GeF2Br → GeF2 + Br (gas phase) by PBE0-D3(BJ)//ωB97X-D3(BJ) (remark: not checked against measurements) -> bond strength (BDE, 0 K) 1.23 eV
gas-phase dissociation Hdmae → (CH3)2NCH2CH2 + OH, parent molecule: 2-dimethylaminoethanol by ωB97M-V//ωB97X-D3(BJ) (remark: not checked against measurements) -> bond strength (BDE, 0 K) 4.07 eV
HfCl3 + NCO dissociation channel of the isolated HfCl3(NCO) molecule by ωB97M-V//ωB97X-D3(BJ) (remark: not checked against measurements) -> bond strength (BDE, 0 K) 5.42 eV
gas-phase dissociation MoCpCl(CO)3 → MoCpCl(CO)2 + CO by B2GP-PLYP-D3(BJ)//ωB97X-D3(BJ) (remark: not checked against measurements; a ground state's spin is unsure) -> bond strength (BDE, 0 K) 1.33 eV
the gas-phase dissociation TiOBr → TiO + Br by PBE0-D3(BJ)//ωB97X-D3(BJ) (remark: not checked against measurements) -> bond strength (BDE, 0 K) 3.93 eV
WOS2 → WS2 + O (gas phase) by CCSD(T)//ωB97X-D3(BJ) (remark: not checked against measurements; some of this molecule's thresholds have a large triples correction; a ground state's spin is unsure) -> bond strength (BDE, 0 K) 6.58 eV
gas-phase dissociation ZrMeF3 → ZrF3 + CH3 by B2GP-PLYP-D3(BJ)//ωB97X-D3(BJ) (remark: not checked against measurements) -> bond strength (BDE, 0 K) 3.12 eV
the gas-phase dissociation AlMe(SH) → AlMe + SH by B2GP-PLYP-D3(BJ)//ωB97X-D3(BJ) (remark: not checked against measurements) -> bond strength (BDE, 0 K) 2.58 eV
TeI3 → TeI2 + I (gas phase) by B2GP-PLYP-D3(BJ)//ωB97X-D3(BJ) (remark: not checked against measurements) -> bond strength (BDE, 0 K) 0.65 eV
the gas-phase dissociation TeMeBr → TeMe + Br by CCSD(T)//ωB97X-D3(BJ) (remark: not checked against measurements) -> bond strength (BDE, 0 K) 2.11 eV
the gas-phase dissociation CoCl2(NHMe2) → CoCl2 + HNMe2 by B2GP-PLYP-D3(BJ)//ωB97X-D3(BJ) (remark: not checked against measurements) -> bond strength (BDE, 0 K) 1.35 eV
RuCl2(CO)4 → RuCl(CO)4 + Cl (gas phase) by r2SCAN-D4//ωB97X-D3(BJ) (remark: not checked against measurements) -> bond strength (BDE, 0 K) 3.06 eV